Calculated properties

trigonal RhMn$_{3}$Se$_{8}$ (P$\bar{3}$m1) | SOGGA11 | electronic density of states near the Fermi level (within about 0.4 eV): 0.480 states/eV per atom | spin polarization near the Fermi level: -3.30 % | largest on-site spin moment: 2.922 Bohr magnetons